Computed values

Q: What does PBEsol on HSE06 geometries give for Pt on Si's site next to Sn on Si's site in diamond cubic Si (Fd-3m) (charge +1, spin 1/2, about Cs symmetry, nucleus: Si with 3 Si at 2.33 to 2.36 Å and 1 Sn at 2.55 Å, 6.22 Å from the atom with the most spin)?
A: The site spin magnetisation (Voronoi-cell integration) is 0.032 electrons.

Task: estimate the r²SCAN on HSE06 geometries result for N on O's site next to Sc on Hf's site in HfO2 (Pca21) (charge +3, spin 1/2, on the O site with 3 Hf at a mean 2.10 Å, about C1 symmetry, nucleus: Hf with 7 O at 2.08 to 2.30 Å, 3.05 Å from the atom with the most spin) (remark: the electron may be partly the host's own).
Answer: site spin magnetisation (Voronoi-cell integration) 0.010 electrons

Task: estimate the r²SCAN on HSE06 geometries result for a complex of F incorporated on the O sublattice and F incorporated on the O sublattice in α-Al2O3 (No. 167) (charge +1, spin 1/2, about C2 symmetry, nucleus: F with 2 Al at 1.80 to 1.86 Å, part of the defect, 2.38 Å from the atom with the most spin, mean of 2 alike) (remark: this charge is never the stable one).
Answer: site spin magnetisation (Voronoi-cell integration) 0.125 electrons

Task: estimate the DD-PBE0 on HSE06 geometries result for a complex of La incorporated on the Hf sublattice and a missing O atom in hafnon (HfSiO4) (charge -2, spin 1/2, about Cs symmetry, nucleus: Hf with 7 O at 2.10 to 2.28 Å, with the most spin).
Answer: site spin magnetisation (Voronoi-cell integration) 0.402 electrons

Q: What does r²SCAN on HSE06 geometries give for Mn incorporated on the Zr sublattice in baddeleyite (ZrO2) (charge -1, spin 2, about C1 symmetry, nucleus: Mn with 6 O at 1.89 to 2.28 Å, part of the defect and with the most spin)?
A: The site spin magnetisation (Voronoi-cell integration) is 3.792 electrons.

Task: estimate the r²SCAN on HSE06 geometries result for Mn incorporated on the Ti sublattice in rutile TiO2 (charge -1, spin 2, about D2h symmetry, nucleus: Mn with 6 O at 1.94 to 2.09 Å, part of the defect and with the most spin).
Answer: site spin magnetisation (Voronoi-cell integration) 3.624 electrons

Q: What does r²SCAN on HSE06 geometries give for S at a substitutional site in cubic diamond (C) (charge +1, spin 1/2, about C3v symmetry, nucleus: C with 3 C at 1.52 to 1.54 Å and 1 S at 1.69 Å, 1.69 Å from the atom with the most spin, mean of 3 alike)?
A: The site spin magnetisation (Voronoi-cell integration) is 0.051 electrons.

Q: What does HSE06 give for Co incorporated on the Si sublattice in 3C-SiC (No. 216) (3C polytype, charge -1, spin 2, about D2d symmetry, nucleus: Si with 4 C at 1.88 to 1.89 Å, 6.16 Å from the atom with the most spin, mean of 4 alike)?
A: The site spin magnetisation (Voronoi-cell integration) is 0.002 electrons and the p-projected spin magnetization within the atom's PAW sphere is 0.001 electrons.

Task: estimate the PBEsol on HSE06 geometries result for As on In's site in zinc-blende InP (F-43m) (charge +1, spin 1/2, about Td symmetry, nucleus: P with 1 As at 2.47 Å and 3 In at 2.60 Å, with the most spin, mean of 4 alike).
Answer: site spin magnetisation (Voronoi-cell integration) 0.151 electrons

Task: estimate the HSE06 result for Cr incorporated on the Ti sublattice in antiferrodistortive SrTiO3 (charge 0, spin 1, about C1 symmetry, nucleus: Cr with 6 O at 1.80 to 2.01 Å, part of the defect and with the most spin) (remark: some of the distortion may be the host's own).
Answer: site spin magnetisation (Voronoi-cell integration) 1.933 electrons, Ns↑ − Ns↓ in the atom's PAW sphere 0.015 electrons, p-projected spin magnetization within the atom's PAW sphere 0.019 electrons and Nd↑ − Nd↓ in the atom's PAW sphere 1.918 electrons

Q: What does r²SCAN on HSE06 geometries give for a complex of Al incorporated on the La sublattice and a missing O atom in A-La2O3 (charge +1, spin 1/2, on the O site with 6 La at a mean 2.73 Å, about Cs symmetry, nucleus: La with 7 O at 2.32 to 2.73 Å, 7.43 Å from the atom with the most spin, mean of 2 alike)?
A: The site spin magnetisation (Voronoi-cell integration) is 0.001 electrons.

Q: What does r²SCAN on HSE06 geometries give for a complex of N incorporated on the O sublattice and Zn incorporated on the Sn sublattice in tetragonal rutile SnO2 (charge +2, spin 1/2, about C1 symmetry, nucleus: Sn with 6 O at 2.02 to 2.14 Å, 3.18 Å from the atom with the most spin)?
A: The site spin magnetisation (Voronoi-cell integration) is 0.000 electrons.

Q: What does PBEsol on HSE06 geometries give for Cd incorporated on the Si sublattice in β-Si3N4 (No. 176) (charge -1, spin 1/2, about Cs symmetry, nucleus: Si with 4 N at 1.72 to 1.73 Å, 1.73 Å from the atom with the most spin, the higher in isotropic coupling's size of 2 such)?
A: The site spin magnetisation (Voronoi-cell integration) is 0.003 electrons.

Task: estimate the HSE06 result for a complex of Sc incorporated on the Ga sublattice and Zn incorporated on the Ga sublattice in wurtzite GaN (charge 0, spin 1/2, about Cs symmetry, nucleus: Sc with 4 N at 2.06 Å, part of the defect, 5.05 Å from the atom with the most spin).
Answer: site spin magnetisation (Voronoi-cell integration) 0.008 electrons, Ns↑ − Ns↓ in the atom's PAW sphere 0.001 electrons, p-projected spin magnetization within the atom's PAW sphere 0.002 electrons and Nd↑ − Nd↓ in the atom's PAW sphere 0.008 electrons

Task: estimate the PBEsol on HSE06 geometries result for a complex of C incorporated on the N sublattice and antisite O on the N sublattice in Si2N2O (No. 36) (charge +1, spin 1/2, about C1 symmetry, nucleus: Si with 1 O at 1.61 Å, 2 N at 1.72 to 1.73 Å and 1 C at 1.81 Å, 1.81 Å from the atom with the most spin).
Answer: site spin magnetisation (Voronoi-cell integration) 0.012 electrons

Task: estimate the DD-PBE0 on HSE06 geometries result for F on O's site next to Hf on Y's site in cubic Y2O3 (Ia-3) (charge -1, spin 1/2, on the Y site with 6 O at a mean 2.28 Å, about C1 symmetry, nucleus: Y with 6 O at 2.24 to 2.38 Å, 3.71 Å from the atom with the most spin).
Answer: site spin magnetisation (Voronoi-cell integration) 0.133 electrons